Relaxed structures from a DFT study of a Si vacancy near the interface of SiO2 on Si0.75Ge0.25(110) strained to Si

They can include metastable forms and reference structures, such as a clean host or a free molecule. Learned potentials proposed many of the starting structures, and made any amorphous part.

A periodic cell (Ge48H12O146Si255), relaxed in HSE06:
461
Lattice="10.8886 11.5491 0 -10.8886 11.5491 0 -0.1192 0.8476 31.2664" pbc="T T T"
Si 1.512 4.1 0.556
Si -2.921 6.084 0.631
Si 1.507 11.871 0.641
Si 1.517 15.64 0.565
Si -2.925 17.633 0.648
Si 2.864 6.042 0.692
Si 1.469 7.906 0.671
Si -8.162 9.879 0.732
Si 2.734 9.881 0.738
Si -9.393 11.869 0.653
Si -2.957 13.716 0.663
Si 7.938 13.716 0.663
Si 2.862 17.59 0.684
Si 1.463 19.45 0.665
Si -4.176 8.04 0.84
Si -2.825 9.95 0.803
Si 8.061 9.938 0.817
Si -7.993 13.752 0.793
Si 2.907 13.751 0.805
Si 6.704 8.036 0.859
Si -4.272 11.775 0.859
Si 6.629 11.773 0.876
Si -4.205 15.689 0.858
Si 6.688 15.689 0.852
Si -0.002 0.295 2.525
Si -1.389 2.199 2.476
Si 0.019 4.119 2.467
Si -1.395 6.019 2.469
Si 0 11.847 2.515
Si -1.394 13.747 2.479
Si 0.015 15.666 2.467
Si -1.399 17.567 2.48
Ge 0.013 7.947 2.586
Si -1.355 9.922 2.62
Ge 0.011 19.494 2.582
Si -1.354 21.467 2.628
Si 4.022 6.042 2.733
Si -6.899 9.898 2.713
Si 3.989 9.9 2.724
Si 4.03 17.594 2.718
Ge -5.488 7.991 2.8
Ge 5.39 7.987 2.815
Si -5.546 11.793 2.795
Si 5.348 11.79 2.805
Si -6.841 13.727 2.803
Si 4.056 13.725 2.811
Ge -5.485 15.671 2.833
Ge 5.407 15.672 2.825
Si 1.282 4.152 4.505
Si -2.683 6.033 4.501
Si -2.732 13.734 4.481
Si 8.16 13.732 4.473
Si 1.283 15.701 4.497
Si -2.69 17.582 4.509
Si 2.665 6.036 4.627
Si 1.295 7.932 4.631
Ge -2.702 9.896 4.61
Ge 8.182 9.89 4.614
Si -9.653 11.805 4.553
Si -4.106 11.829 4.628
Si 1.232 11.808 4.551
Si 6.786 11.827 4.633
Si 2.668 17.587 4.608
Si 1.298 19.481 4.621
Si -4.059 7.934 4.679
Si 6.821 7.931 4.692
Ge -8.244 9.89 4.652
Ge 2.64 9.891 4.661
Ge -8.28 13.738 4.659
Ge 2.608 13.738 4.658
Si -4.034 15.67 4.682
Si 6.862 15.671 4.671
Si -0.04 0.221 6.516
Ge -1.421 2.149 6.48
Ge -0.018 4.132 6.516
Si 4.071 6.025 6.537
Si -1.388 6.071 6.471
Si -0.039 11.776 6.519
Ge -1.425 13.701 6.493
Ge -0.022 15.684 6.503
Si -1.394 17.622 6.476
Si 4.082 17.577 6.507
Si -5.451 7.954 6.575
Si -0.027 7.962 6.572
Si 5.428 7.95 6.591
Si -6.801 9.881 6.573
Si -1.375 9.872 6.592
Si 4.08 9.879 6.585
Si -5.428 11.791 6.574
Si 5.457 11.786 6.572
Ge -6.816 13.739 6.607
Ge 4.076 13.739 6.602
Si -5.424 15.679 6.575
Si 5.469 15.678 6.557
Si -0.028 19.511 6.558
Si -1.379 21.417 6.592
Ge -2.762 6.041 8.427
Ge -2.769 17.59 8.432
Si 1.334 4.082 8.511
Ge 2.716 6.027 8.522
Si -4.134 7.987 8.526
Si 1.332 7.972 8.504
Si 6.737 7.98 8.545
Si -8.147 9.849 8.505
Si 2.733 9.846 8.519
Si -2.739 9.879 8.511
Si 8.139 9.868 8.507
Ge -9.544 11.788 8.475
Si -4.095 11.795 8.505
Ge 1.344 11.793 8.48
Si 6.79 11.788 8.499
Si -2.766 13.721 8.481
Si 2.7 13.748 8.542
Si 8.124 13.712 8.46
Si -4.121 15.631 8.509
Si 1.334 15.635 8.489
Si 6.779 15.627 8.486
Ge 2.715 17.581 8.477
Si 1.336 19.526 8.482
Si -8.188 13.744 8.552
Si -1.395 2.154 10.373
Si -0.004 4.052 10.45
Ge -1.327 6.034 10.396
Si -1.372 9.878 10.431
Si -0.037 11.8 10.446
Ge 5.391 11.768 10.446
Si -1.407 13.716 10.408
Si -0.014 15.61 10.416
Ge 5.413 15.645 10.441
Ge -1.351 17.585 10.41
Si 4.084 17.613 10.429
Si 0.014 19.541 10.434
Si -1.394 21.409 10.428
Si -0.044 23.327 10.434
Si 4.057 6.053 10.501
Si 5.422 7.942 10.504
Si -5.45 7.962 10.477
Si 0.026 7.997 10.472
Si -6.845 9.835 10.469
Si 4.024 9.816 10.488
Ge -5.479 11.791 10.464
Si -6.877 13.729 10.485
Si 4.012 13.718 10.472
Ge -5.474 15.653 10.477
Si -9.533 11.773 12.336
Si -2.768 13.73 12.334
Si 8.107 13.678 12.263
Si 1.336 4.093 12.397
Ge -2.744 6.016 12.372
Si -4.118 7.964 12.422
Si 1.331 7.959 12.446
Ge 8.133 9.824 12.405
Si -8.173 9.867 12.408
Ge -2.712 9.881 12.415
Si 2.705 9.857 12.443
Si -4.118 11.821 12.436
Si 1.356 11.769 12.355
Si 6.759 11.772 12.4
Si -8.219 13.714 12.408
Si 2.68 13.706 12.399
Si 1.325 15.623 12.352
Si 6.794 15.602 12.377
Ge -2.767 17.564 12.393
Ge 2.684 17.589 12.353
Si 1.312 19.541 12.403
Ge 2.74 6.026 12.501
Si 6.69 7.922 12.488
Si -4.14 15.62 12.451
Ge -1.385 2.157 14.16
Ge -1.355 13.736 14.247
Si -0.007 4.082 14.333
Si -1.323 6.025 14.281
Si -5.504 11.842 14.347
Ge 0.039 11.756 14.346
Si 5.407 11.77 14.325
Si 4.066 13.678 14.302
Si -6.868 13.756 14.33
Si 5.43 15.585 14.276
Si -5.548 15.689 14.337
Si 0.022 15.675 14.298
Si -1.361 17.578 14.31
Ge 4.123 17.589 14.329
Ge 0.023 23.281 14.308
Si 0.015 7.919 14.419
Si 5.32 7.874 14.431
Si -5.437 8.011 14.366
Si -1.36 9.822 14.399
Si 4.039 9.838 14.408
Si -6.828 9.892 14.366
Si -0.011 19.478 14.354
Si -1.39 21.366 14.368
Ge 3.814 5.98 14.745
Ge -2.85 6.026 16.111
Si 1.492 15.596 16.143
Si 8.086 9.886 16.244
Si 6.762 11.795 16.239
Ge 8.234 13.693 16.203
Si -4.17 15.62 16.221
Si 6.765 15.574 16.184
Ge -2.832 17.588 16.189
Si -8.138 9.822 16.336
Si -2.788 9.934 16.263
Si -9.465 11.732 16.256
Si -4.141 11.832 16.258
Si 1.395 11.772 16.322
Si -8.192 13.69 16.274
Ge -2.692 13.75 16.251
Si 2.818 13.667 16.278
Si 2.796 17.506 16.295
Si 6.681 8.015 16.357
Si -4.196 8.056 16.39
Si 2.71 9.798 16.397
Ge 1.34 19.436 16.358
Si 0.939 3.72 16.466
Ge 1.32 7.774 16.478
Si 1.957 5.606 17.507
Si -0.824 2.476 17.741
Si 0.209 15.795 18.036
Si -1.378 17.511 18.029
Si -1.695 6.533 18.06
Si -1.197 13.932 18.125
Si -1.448 21.578 18.131
Si 0.057 23.388 18.149
Si -1.497 10.132 18.194
Si -5.471 11.801 18.202
Si 5.465 11.77 18.202
Si 0.014 11.917 18.23
Si -6.815 13.727 18.194
Si 4.19 13.732 18.22
Si -5.415 15.61 18.211
Si 5.619 15.598 18.202
Si 4.149 17.46 18.232
Si -0.229 19.548 18.209
Si 5.3 7.966 18.333
Si -0.188 8.21 18.334
Si 4.111 5.954 18.362
Si -5.597 7.94 18.372
Si -6.897 9.957 18.358
Si 3.982 9.967 18.391
O -1.489 3.235 19.04
O 1.341 5.324 19.088
O -2.265 17.036 19.341
O -2.121 5.749 19.386
H -7.699 13.724 19.398
H 3.291 13.767 19.409
O -2.19 14.289 19.385
O 6.808 15.513 19.367
O 8.604 10.166 19.548
O 6.467 11.721 19.506
O 1.058 15.935 19.457
O -2.398 10.228 19.562
O -10.002 11.653 19.559
O -4.542 11.766 19.562
O 0.932 11.788 19.59
O -4.456 15.582 19.557
O 3.24 17.399 19.596
O -7.789 10.256 19.723
Si -2.538 4.21 19.769
O -4.756 7.708 19.793
O 6.107 7.714 19.773
O 3.068 10.263 19.75
Si -2.887 15.653 19.914
O 3.648 6.061 19.972
Si 7.472 10.878 20.442
Si 1.948 16.894 20.412
Si 2.161 5.686 20.471
Si -9.137 10.685 20.53
Si -3.516 10.932 20.479
Si 0.283 19.496 20.477
Si 0.315 8.068 20.629
Si 1.761 10.798 20.564
O 1.119 18.176 20.924
O 1.005 20.868 20.941
O 0.882 9.526 21.007
O 1.354 6.921 21.131
H -1.022 19.449 21.159
O -2.305 4.083 21.337
H -0.969 7.897 21.318
Si -4.767 8.221 21.324
Si 6.116 8.222 21.303
O -4.243 9.748 21.306
O 6.714 9.725 21.277
O 8.096 11.942 21.488
O -2.862 11.966 21.523
O -2.596 15.661 21.475
O 2.329 4.526 21.591
O 2.418 16.079 21.712
O -8.948 11.477 21.913
O 2.013 11.574 21.94
O -6.246 8.229 21.994
O 4.642 8.315 21.984
O -3.882 7.238 22.273
O -3.929 18.793 22.3
O -7.905 13.7 22.525
O -6.044 15.548 22.505
O 4.913 15.58 22.511
O 3.088 13.713 22.67
Si -7.648 15.285 22.665
Si -2.081 4.609 22.839
Si 3.328 15.3 22.761
O -1.679 6.183 22.942
O 6.552 13.58 22.929
Si -2.218 16.173 22.934
Si -3.242 12.427 23.023
Si 7.669 12.422 22.972
O -4.353 13.588 23.012
O -1.742 17.728 22.993
Si -8.853 12.539 23.123
Si 2.058 12.59 23.189
O -0.893 3.759 23.497
Si -2.769 7.273 23.466
Si -4.901 15.008 23.538
Si 6.072 15.007 23.498
O -0.994 15.307 23.505
Si -2.81 18.846 23.489
O 0.647 1.647 23.632
O -3.512 4.406 23.582
Si -6.431 8.356 23.6
Si 4.447 8.407 23.588
O 0.656 13.279 23.62
O -2.461 8.867 23.663
O 7.005 11.19 23.741
O -3.622 15.983 23.743
O -2.481 20.436 23.657
O -3.884 11.174 23.78
O -1.913 12.869 23.796
O 8.962 12.909 23.775
O -7.655 9.32 23.965
O 3.224 9.369 23.967
Si -0.701 2.308 24.192
O 2.845 4.104 24.204
O 4.077 6.936 24.179
O -5.047 8.92 24.233
Si -0.723 13.87 24.193
O 4.108 18.443 24.214
O 5.824 8.954 24.253
O 2.965 15.69 24.296
Si -3.65 9.723 24.402
Si 7.227 9.751 24.395
O -8.203 11.809 24.419
O 2.621 11.827 24.502
O 0.789 10.06 24.849
H 0.413 20.771 24.841
O 0.817 21.637 24.827
H 0.4 9.187 24.857
O -3.038 6.813 25.013
Si -8.476 10.303 24.955
Si 2.38 10.3 24.986
O -5.639 14.868 24.978
O 5.394 14.911 24.976
O -3.047 18.417 25.055
Si -7.082 15.39 25.494
Si 3.956 15.403 25.555
Si 3.574 6.746 25.71
O -0.772 2.53 25.801
O 1.976 7.019 25.83
O -0.776 14.092 25.802
Si 3.627 18.277 25.756
O 7.601 9.991 25.945
O 2.024 18.508 25.881
O -3.288 9.942 25.959
O -0.612 7.15 26.137
O -0.584 18.701 26.137
O 3.936 5.268 26.247
O -1.835 4.872 26.338
Si -2.086 6.465 26.28
O -1.829 16.441 26.346
O 4.067 16.827 26.323
Si -2.07 18.038 26.294
O 2.884 10.045 26.509
O -7.98 10.072 26.485
H -4.211 12.28 26.451
H 6.631 12.292 26.498
O -7.705 14.28 26.471
O 3.345 14.269 26.516
O -6.501 7.888 26.565
O 4.357 7.857 26.568
Si 0.798 7.058 26.934
Si -1.421 3.443 26.97
Si -4.096 10.923 26.982
Si 6.77 10.923 26.992
Si -1.42 15.007 26.971
Si 0.817 18.603 26.95
O -5.548 10.297 27.216
O 5.33 10.264 27.201
Si -6.794 9.308 27.28
Si 4.081 9.28 27.285
O -2.779 7.035 27.619
O -2.742 18.603 27.646
O -2.742 14.367 27.662
O 8.146 14.352 27.661
O -9.499 12.875 27.824
O 1.427 12.882 27.794
O 0.906 5.784 27.89
O 0.994 8.327 27.895
Si -8.235 13.865 27.929
Si 2.699 13.864 27.932
O 0.886 17.354 27.941
O 1.012 19.895 27.883
O -0.395 3.62 28.209
O -0.384 15.163 28.204
O -3.363 10.946 28.418
O 7.504 10.916 28.428
O -0.971 12.065 28.568
O 9.887 12.05 28.584
O 2.189 3.657 28.712
O -1.189 9.472 28.739
O 2.207 15.215 28.679
O -1.192 21.004 28.733
Si 0.812 4.49 28.825
O -7.023 8.897 28.834
O 3.867 8.88 28.842
O -7.104 13.094 28.793
O 3.777 13.071 28.842
Si 0.819 16.028 28.83
O -3.491 4.963 28.943
Si -3.469 6.56 28.995
Si -10.33 12.14 28.992
Si 0.593 12.147 28.965
Si -3.412 14.929 29.026
Si 7.475 14.917 29.024
O -3.474 16.524 28.953
Si -3.45 18.12 29.009
O -4.977 7.144 29.085
Si 0.372 9.213 29.074
O 1.148 10.633 29.126
Si 8.942 10.838 29.106
Si -1.928 10.866 29.1
O -4.936 14.434 29.118
O 5.954 14.411 29.119
O -4.962 18.698 29.092
Si 0.37 20.755 29.071
O 1.129 22.182 29.152
Si -6.127 7.997 29.846
Si 4.77 7.991 29.857
Si -6.082 13.644 29.917
Si 4.814 13.636 29.941
O -2.58 6.998 30.289
O -2.563 14.484 30.343
O 8.326 14.481 30.342
O -2.573 18.557 30.312
O 0.573 4.882 30.375
O -10.209 12.886 30.423
O 0.721 12.89 30.398
O 0.582 16.388 30.387
O 0.499 8.545 30.535
O 0.498 20.074 30.527
O 3.785 6.992 30.668
O 8.834 10.917 30.708
O -2.043 10.956 30.702
O 3.771 18.549 30.653
O -5.379 12.48 30.789
O 5.517 12.474 30.812
O -5.373 8.999 30.861
O 5.517 8.998 30.872
H 3.568 10.746 30.872
H -7.331 10.751 30.864
O -6.914 14.601 30.917
O 3.991 14.61 30.933
H -5.303 16.571 31.012
H 5.591 16.572 31.005

A periodic cell (Ge48H12O146Si255, charge -1, net moment 1 μB), relaxed in HSE06:
461
Lattice="10.8886 11.5491 0 -10.8886 11.5491 0 -0.1192 0.8476 31.2664" pbc="T T T"
Si 1.493 4.077 0.543
Si -2.921 6.085 0.627
Si -9.388 11.866 0.643
Si 1.5 11.87 0.642
Si 1.522 15.64 0.571
Si 2.851 6.024 0.679
Si 1.467 7.899 0.656
Si -8.159 9.877 0.73
Si 2.729 9.88 0.726
Si -2.959 13.718 0.673
Si 7.941 13.712 0.653
Si -2.931 17.626 0.688
Si 2.866 17.588 0.694
Si 1.466 19.447 0.674
Si -4.178 8.04 0.835
Si -2.827 9.95 0.803
Si 8.073 9.934 0.825
Si 2.907 13.746 0.803
Si -7.99 13.751 0.794
Si 6.691 15.687 0.843
Si 6.706 8.037 0.872
Si -4.27 11.776 0.873
Si 6.636 11.768 0.866
Si -4.212 15.685 0.878
Si 0.001 0.303 2.517
Si -1.391 2.203 2.469
Si 0.012 4.124 2.453
Si -1.396 6.028 2.461
Si -0.002 11.855 2.513
Si -1.393 13.756 2.479
Si 0.02 15.672 2.468
Si -1.393 17.572 2.497
Ge 0.016 7.953 2.573
Si -1.352 9.927 2.613
Ge 0.013 19.502 2.587
Si -1.351 21.476 2.636
Si 4.01 6.044 2.721
Si -6.899 9.905 2.712
Si 3.985 9.908 2.712
Si 4.035 17.599 2.721
Ge -5.488 7.999 2.794
Ge 5.38 7.993 2.811
Si -5.547 11.798 2.801
Si 5.351 11.794 2.793
Si -6.845 13.729 2.804
Si 4.06 13.73 2.805
Ge -5.498 15.675 2.841
Ge 5.413 15.677 2.818
Si 1.279 4.164 4.48
Si -2.683 6.05 4.49
Si -9.656 11.818 4.548
Si 1.233 11.825 4.544
Si -2.731 13.749 4.478
Si 8.159 13.744 4.467
Si 1.288 15.714 4.494
Si -2.691 17.594 4.514
Si 2.66 6.049 4.613
Si 1.296 7.947 4.617
Ge -8.244 9.904 4.649
Ge -2.699 9.909 4.6
Ge 2.638 9.908 4.648
Ge 8.181 9.904 4.614
Si -4.101 11.842 4.624
Si 6.785 11.84 4.624
Si 2.672 17.6 4.607
Si 1.301 19.494 4.622
Si -4.059 7.95 4.671
Si 6.819 7.944 4.679
Ge -8.285 13.75 4.652
Ge 2.613 13.752 4.652
Si -4.036 15.682 4.681
Si 6.865 15.685 4.664
Si -0.041 0.241 6.51
Ge -1.424 2.167 6.476
Ge -0.026 4.153 6.478
Si 4.074 6.045 6.513
Si -1.388 6.097 6.457
Si -0.038 11.802 6.509
Ge -1.424 13.725 6.488
Ge -0.018 15.706 6.497
Si -1.392 17.642 6.475
Si 4.084 17.599 6.504
Si -5.451 7.977 6.567
Si -0.023 7.987 6.555
Si 5.425 7.974 6.566
Si -6.801 9.903 6.567
Si -1.372 9.896 6.578
Si 4.08 9.905 6.567
Si -5.425 11.81 6.564
Si 5.456 11.809 6.561
Ge -6.815 13.754 6.594
Ge 4.08 13.764 6.594
Si -5.426 15.697 6.57
Si 5.473 15.702 6.552
Si -0.027 19.531 6.556
Si -1.379 21.437 6.589
Ge -2.76 6.073 8.411
Ge -2.77 17.619 8.426
Si 1.334 4.107 8.453
Ge 2.708 6.055 8.483
Si -4.133 8.017 8.514
Si 1.343 8.01 8.479
Si 6.739 8.012 8.509
Si -8.146 9.877 8.5
Si -2.733 9.906 8.493
Si 2.74 9.889 8.503
Si 8.138 9.899 8.498
Ge -9.554 11.809 8.474
Si -4.089 11.821 8.488
Ge 1.347 11.832 8.467
Si 6.786 11.817 8.487
Si -2.764 13.75 8.475
Si 8.117 13.737 8.455
Si -8.194 13.766 8.53
Si 2.707 13.783 8.534
Si -4.119 15.659 8.502
Si 1.338 15.668 8.481
Si 6.781 15.66 8.481
Ge 2.722 17.611 8.474
Si 1.337 19.554 8.479
Si -1.403 2.182 10.367
Si -0.027 4.078 10.357
Ge -1.328 6.077 10.376
Si 4.066 6.096 10.443
Si 0.04 8.032 10.439
Si 5.409 7.995 10.442
Si -1.357 9.909 10.402
Ge -5.472 11.821 10.441
Si -0.033 11.839 10.43
Si -1.403 13.754 10.398
Si -0.012 15.648 10.404
Ge 5.431 15.687 10.446
Ge -1.352 17.624 10.403
Si 4.092 17.65 10.424
Si 0.013 19.579 10.43
Si -1.415 21.432 10.433
Si -0.056 23.353 10.437
Si -5.441 7.998 10.471
Si -6.841 9.867 10.46
Si 4.031 9.882 10.472
Ge 5.415 11.829 10.451
Si -6.873 13.754 10.453
Si 4.021 13.767 10.464
Ge -5.483 15.688 10.461
Si 1.311 4.104 12.269
Si -9.529 11.811 12.329
Si 1.344 11.829 12.346
Si -2.777 13.781 12.316
Si 8.172 13.764 12.315
Si 1.328 15.668 12.336
Ge 2.689 17.631 12.346
Ge -2.713 6.077 12.374
Ge 2.658 6.056 12.368
Si 6.615 7.943 12.441
Si -4.107 8.014 12.412
Si 1.31 8.034 12.43
Si -8.166 9.909 12.402
Ge -2.682 9.915 12.384
Si 2.706 9.918 12.42
Ge 8.091 9.86 12.408
Si -4.081 11.84 12.386
Si 6.795 11.858 12.408
Si -8.202 13.746 12.373
Si 2.686 13.753 12.388
Si -4.13 15.675 12.42
Si 6.82 15.665 12.382
Ge -2.777 17.629 12.381
Si 1.316 19.585 12.395
Ge -1.284 2.28 14.227
Ge -1.4 13.831 14.249
Si 0.112 4.236 14.263
Si -1.281 6.133 14.273
Si -5.43 11.807 14.3
Si 5.429 11.82 14.316
Ge -0.021 11.856 14.31
Si -6.783 13.684 14.258
Si 4.082 13.731 14.285
Si -5.484 15.609 14.343
Si 5.46 15.629 14.283
Si 0.015 15.744 14.274
Si -1.361 17.648 14.295
Ge 4.144 17.63 14.307
Si -0.018 19.557 14.341
Ge 0.037 23.353 14.313
Si 5.212 7.894 14.4
Si -5.419 8.044 14.369
Si 0.082 8.02 14.447
Si -6.821 9.916 14.359
Si -1.348 9.872 14.375
Si 4.002 9.924 14.408
Si -1.402 21.435 14.352
Ge 3.773 5.818 14.554
Si 1.861 4.452 15.877
Si 1.51 15.726 16.099
Ge -2.738 6.101 16.158
Si 6.636 8.028 16.243
Si -2.776 9.947 16.242
Si 8.05 9.919 16.207
Si -4.112 11.856 16.244
Si 6.794 11.872 16.233
Si -8.066 13.844 16.185
Si 2.816 13.796 16.244
Ge 8.276 13.787 16.236
Si 6.817 15.681 16.18
Ge -2.835 17.633 16.173
Si -8.14 9.983 16.335
Si 2.559 10.042 16.296
Si -9.465 11.929 16.266
Si 1.328 11.987 16.26
Ge -2.69 13.792 16.302
Si -4.173 15.676 16.292
Si 2.786 17.644 16.25
Ge 1.344 19.57 16.336
Ge 1.573 7.847 16.413
Si -4.151 8.049 16.363
Si 4.682 8.003 17.544
Si 0.495 4.452 17.827
Si -0.96 2.477 17.997
Si -1.224 6.072 17.967
Si 0.229 15.797 17.995
Si -1.371 17.508 18.012
Si -1.448 10.028 18.148
Si -1.124 13.899 18.149
Si -1.45 21.555 18.081
Si -0.122 8.102 18.17
Si 3.863 10.093 18.235
Si 5.452 11.782 18.165
Si -5.433 11.878 18.192
Si 0.008 11.852 18.204
Si -6.769 13.837 18.171
Si 4.197 13.778 18.183
Si 5.567 15.684 18.15
Si 4.116 17.549 18.183
Si -0.212 19.55 18.2
Si 0.028 23.414 18.162
Si -5.569 7.991 18.335
Si -6.863 10.03 18.344
Si -5.341 15.709 18.362
Si 4.761 6.295 19.072
O -1.872 2.933 19.293
O 1.285 4.515 19.289
O -2.077 5.611 19.31
H -7.721 13.762 19.318
O -2.266 17.019 19.319
H 3.289 13.813 19.367
O 6.625 15.657 19.42
O 1.076 15.947 19.418
O 8.604 10.121 19.493
O -2.345 10.205 19.528
O 6.371 11.551 19.512
O -4.468 11.789 19.526
O -1.974 14.289 19.501
O -10.02 11.605 19.556
O 0.886 11.637 19.584
O -4.316 15.371 19.617
O 3.215 17.476 19.557
O -7.75 10.303 19.721
O 3.123 10.301 19.71
Si -2.704 4.215 19.825
O 3.307 6.124 19.765
O -4.762 7.729 19.771
Si -2.767 15.617 19.965
O 5.817 6.862 20.201
Si 2.012 5.433 20.411
Si 7.374 10.641 20.382
Si -3.456 10.925 20.436
Si 1.96 16.902 20.381
Si 0.283 7.969 20.459
Si -9.112 10.682 20.526
Si 1.774 10.681 20.542
Si 0.309 19.497 20.476
O 1.037 6.599 20.94
O 1.097 18.148 20.934
O 1.08 20.841 20.949
O 1.065 9.3 20.972
O 6.676 9.306 20.983
H -1.026 7.971 21.14
H -0.997 19.482 21.163
Si -4.741 8.237 21.297
O -4.209 9.762 21.278
O -2.546 4.177 21.406
Si 6.005 7.899 21.411
O 7.931 11.632 21.529
O -2.811 11.951 21.505
O -2.497 15.732 21.525
O 2.459 4.521 21.665
O 2.47 16.059 21.652
O -8.935 11.494 21.903
O 1.955 11.477 21.933
O -6.217 8.249 21.981
O 4.578 8.256 22.095
O -3.863 7.258 22.266
O 4.933 15.506 22.509
O -4.027 18.663 22.548
O -7.832 13.676 22.594
O 3.068 13.654 22.588
O -5.963 15.544 22.571
Si 3.338 15.239 22.707
Si -7.562 15.26 22.734
Si -2.154 4.598 22.888
O 6.591 13.529 22.905
O -1.696 6.155 23.014
Si 7.632 12.302 22.96
Si -3.195 12.415 23
O -4.308 13.576 23.012
Si -2.135 16.186 23.001
Si -8.831 12.53 23.133
O -1.709 17.755 23.108
Si 2.062 12.526 23.15
O -0.945 3.688 23.424
Si -2.771 7.28 23.476
Si 6.076 14.931 23.512
O -0.901 15.318 23.549
O 0.669 1.654 23.627
Si -6.409 8.357 23.583
O 9.002 12.778 23.649
O 0.688 13.236 23.641
Si -4.82 14.986 23.592
Si -2.829 18.813 23.62
O -3.534 4.35 23.719
Si 4.395 8.358 23.692
O -2.441 8.867 23.68
O -2.558 20.418 23.724
O -3.842 11.174 23.772
O -1.877 12.882 23.778
O -3.526 15.933 23.816
O 6.934 11.17 23.851
O -7.648 9.301 23.951
O 3.128 9.269 24.049
Si -0.735 2.246 24.126
O -5.039 8.935 24.236
Si -0.678 13.856 24.208
O 2.953 15.621 24.244
O 4.133 18.438 24.193
O 2.924 4.08 24.27
O 4.086 6.873 24.276
O 5.743 8.959 24.367
Si -3.633 9.726 24.404
O -8.221 11.776 24.435
Si 7.162 9.724 24.487
O 2.663 11.784 24.466
H 0.429 20.704 24.812
O 0.816 21.578 24.828
H 0.334 9.261 24.855
O 0.752 10.118 24.942
Si -8.48 10.263 24.949
O -3.071 6.834 25.028
Si 2.354 10.295 25.027
O -5.557 14.849 25.037
O 5.352 14.788 24.967
O -3.056 18.398 25.178
Si 3.929 15.345 25.515
Si -7.006 15.357 25.555
O -0.867 2.481 25.735
Si 3.65 18.247 25.73
Si 3.573 6.69 25.799
O -0.761 14.062 25.823
O 1.97 6.926 25.89
O 2.047 18.491 25.877
O -3.283 9.952 25.964
O 7.574 9.954 26.029
O -0.624 7.135 26.133
O -0.558 18.689 26.158
O -1.848 4.86 26.316
O 3.98 5.223 26.342
Si -2.103 6.456 26.271
O 4.071 16.779 26.262
O -1.784 16.425 26.394
Si -2.032 18.018 26.368
O -7.978 10.019 26.477
O 2.878 10.066 26.55
H -4.253 12.273 26.453
O -7.634 14.223 26.503
O 3.294 14.25 26.503
O -6.479 7.841 26.567
O 4.313 7.84 26.642
H 6.621 12.269 26.57
Si -1.451 3.414 26.923
Si 0.768 7.035 26.956
Si -4.111 10.918 26.982
Si -1.399 14.975 26.995
Si 0.849 18.58 26.955
Si 6.752 10.901 27.067
O -5.549 10.263 27.219
Si -6.788 9.264 27.272
Si 4.051 9.277 27.336
O 5.311 10.249 27.28
O -2.778 7.023 27.622
O 8.124 14.341 27.646
O -2.736 14.356 27.675
O -2.673 18.589 27.728
O -9.497 12.852 27.811
O 1.422 12.863 27.804
O 0.976 8.328 27.885
Si -8.231 13.839 27.939
Si 2.693 13.844 27.934
O 0.912 17.316 27.927
O 1.037 19.862 27.904
O 0.827 5.792 27.956
O -0.394 3.568 28.143
O -0.368 15.126 28.234
O -3.378 10.957 28.419
O 7.498 10.892 28.497
O 9.888 12.029 28.587
O -0.982 12.062 28.566
O 2.173 3.648 28.682
O -1.209 9.469 28.737
O 2.219 15.189 28.704
O -1.18 20.986 28.736
Si 0.776 4.447 28.816
O -7.025 8.864 28.827
O -7.131 13.067 28.841
O 3.788 13.056 28.829
Si 0.834 16.007 28.841
O -3.473 4.953 28.95
O 3.835 8.875 28.894
Si -3.462 6.55 28.998
Si -10.325 12.122 28.984
Si 0.579 12.139 28.973
Si -3.423 14.917 29.03
Si 7.474 14.907 29.017
O -3.511 16.512 28.962
O -4.974 7.122 29.093
Si 0.352 9.205 29.07
O 1.128 10.624 29.138
Si 8.957 10.815 29.129
Si -1.942 10.865 29.097
O -4.943 14.402 29.109
O 5.949 14.416 29.12
Si -3.445 18.107 29.051
O -4.948 18.714 29.106
Si 0.382 20.735 29.076
O 1.137 22.166 29.147
Si -6.124 7.981 29.848
Si 4.77 7.984 29.878
Si -6.087 13.635 29.933
Si 4.815 13.627 29.935
O -2.574 7 30.288
O 8.33 14.464 30.331
O 0.533 4.797 30.377
O -10.197 12.878 30.41
O 0.706 12.887 30.403
O -2.575 14.484 30.351
O 0.591 16.395 30.389
O -2.57 18.524 30.357
O 0.483 8.531 30.528
O 0.504 20.065 30.536
O 3.8 6.962 30.678
O 8.879 10.892 30.734
O -2.051 10.959 30.699
O 3.777 18.54 30.663
O -5.384 12.477 30.81
O 5.526 12.465 30.801
O -5.37 8.996 30.851
O 5.512 8.995 30.891
H -7.331 10.74 30.86
H 3.561 10.759 30.86
O -6.906 14.616 30.921
O 3.989 14.594 30.929
H -5.296 16.579 31.021
H 5.592 16.569 30.998
